Computed values

DyFeSi [P4/nmm] / MACE-MPA-0 (machine-learned potential) / cell volume per atom: 17.5 A^3/atom
rhombohedral IrFe3Sc2 [R-3m, rhombohedral], neutral Ir antisite on the Fe site, 24-site supercell, all Δμ = 0 relative to the elemental phases / DFT (LDA) (remark: doubtful: it includes the strain energy of another functional's geometry) / E_f: -1.09 eV
monoclinic ordered Mg0.4Cd0.6Se [Cm, monoclinic], Bi at the Se position (site 1 of 5), 1-in-15 replacement / DFT (r2SCAN) / a: 14.39 angstrom / b: 4.249 angstrom / unit cell dimension c: 10.64 angstrom / average distance from the dopant site to its 4 nearest neighbors: 2.850 angstrom / relative variation of the volume per atom: 1.985 %
tetragonal Al4Co2RhIr [P4/mmm, tetragonal] / MACE-MPA-0 (machine-learned potential) / cell volume per atom: 12.7 A^3/atom
AlGdO3 perovskite / PBEsol+SOC / maximum atom-resolved spin moment: 6.743 μB / maximum absolute m_orb over all atomic sites: 0.016 μB [experiment: ordered moment = 6.1 μB (for Gd, below 0.83 of the Néel temperature, neutron diffraction)]
orthorhombic Pb3Mg2Se3TeS [Imm2, orthorhombic] / DFT-PBEsol / cell volume per atom: 26.0 A^3/atom
La2I5 [P21/m], (001) surface, 14.7 Å film / hybrid DFT (HSE06) / calculated VBM–CBM gap: 0.00 eV
tetragonal NiPd3 [P4/mmm, tetragonal], neutral vacant Pd site (next to 12 Pd), calculated in a cell of 32 atoms / DFT-PBEsol / density of states N(E) averaged over approximately E_F ± 0.4 eV: 1.482 states/eV per atom / DOS spin polarization near E_F: -39.03 % / net spin magnetic moment per cell: 14.1 μB / maximum atom-resolved spin moment: 0.939 μB
monoclinic Pt3CaP [Pm, monoclinic], neutral vacant Pt site (9-fold site), 30-site supercell, all Δμ = 0 relative to the elemental phases / SevenNet-l3i5 (machine-learned potential) / E_f: 1.32 eV
wurtzite-stannite CdCu2SiS4, Gd at the Cd position, 1-in-4 replacement / DFT-PBEsol (remark: doubtful) / net spin magnetic moment per cell: 7.137 μB / maximum atom-resolved spin moment: 6.729 μB
PbGe2Br6 [C2/m], sheet, 1 layer / mBEEF (remark: doubtful: it includes the strain energy of another functional's geometry) / E_form: -0.74 eV/atom
rock-salt GaTe [Fm-3m, cubic], Ge at the Ga position, 1-in-27 replacement / r²SCAN+SOC (remark: doubtful: it includes the strain energy of another functional's geometry) / energy of substitution: 0.54 eV
GeAsSe, P at the As position in a sheet, 1-in-12 replacement / DFT (r2SCAN) / energy of substitution: 0.12 eV
trigonal Al2Ga3SbN3As3 [P31m, trigonal], (10-10) facet, film thickness 10.3 Å / DFT-PBEsol / surface energy: 0.05 J/m^2
trigonal Cu2Ni3Co [P3m1, trigonal] / hybrid DFT (HSE06) / calculated VBM–CBM gap: 0.00 eV
hexagonal SnAl3Ni4RuLa6 [P-6m2, hexagonal], neutral Ru antisite on the Ni site (12-fold site), calculated in a cell of 30 atoms / PBEsol+DMFT / largest screened d-shell local moment in the paramagnetic phase: 0.162 μB / largest instantaneous d-shell magnetic moment: 1.512 μB
tetragonal Ni2La3N3P2 [I4/mmm, tetragonal], neutral native N interstitial, calculated in a cell of 50 atoms / r²SCAN+rVV10 / density of states N(E) averaged over approximately E_F ± 0.4 eV: 0.296 states/eV per atom
orthorhombic AlSc3O6 [Cmc2_1, orthorhombic], Cl at the O position (site 2 of 4), 1-in-24 replacement / AM05 / net spin magnetic moment per cell: 1 μB / maximum atom-resolved spin moment: 0.096 μB
AgCu7 [Cmmm], neutral Cu vacancy (site 3 of 3), 32-atom cell / hybrid DFT (HSE06) / density of states N(E) averaged over approximately E_F ± 0.4 eV: 0.229 states/eV per atom
trigonal TiZr2HfN4 [P3m1, trigonal] / r²SCAN-L / density of states N(E) averaged over approximately E_F ± 0.4 eV: 0.300 states/eV per atom
triclinic BiIrSr2O6 [P-1, triclinic] / hybrid DFT (HSE06) (remark: not the ground state; doubtful) / calculated VBM–CBM gap: 0.87 eV
tetragonal AlGa4Pd [I4/mcm, tetragonal] / SCAN+rVV10 (remark: doubtful: it includes the strain energy of another functional's geometry) / E_form: -0.31 eV/atom
hexagonal ZnSnSeTe [P6_3mc, hexagonal] / r²SCAN-L / calculated minimum vertical band gap: 0.929 eV
tetragonal InPt2Y2 [P4/mbm, tetragonal], (1 0 0) facet, film thickness 7.7 Å / DFT-PBEsol (remark: doubtful) / density of states N(E) averaged over approximately E_F ± 0.2 eV: 0.696 states/eV per atom